Computed values

## O vacancy with added N near the amorphous HfO2/amorphous SiO2 interface, in the amorphous HfO2, 2.0 Å away from interface 1
DFT-HSE06 results
remark: one site in one model; the passivant doesn't stay bonded at the defect
integrated spin density in charge state +4: 1 Bohr magnetons
shortest bond distance from the N atom, to a neighbouring O, charge state +4: 1.154 angstrom
IAO atomic charge of N for the defect in charge state +4: 0.17 e
peak single-atom spin from Hirshfeld population analysis, on N, in the +4 charge state: 0.58 Bohr magnetons

## Si dangling bond (backed by three C) with N in place of the Si near the interface of SiO2 on the polar faces of 4H-SiC (model 3), 4H-SiC(0001) Si-face/SiO2, interface no. 1, 0.7 Å on the semiconductor side
DFT-HSE06 results
remark: one site in one model
integrated spin density in charge state 0: 0.00 Bohr magnetons
shortest bond distance from the N atom, to a neighbouring C, charge state 0: 1.555 angstrom
IAO atomic charge of N for the defect in charge state 0: -0.27 e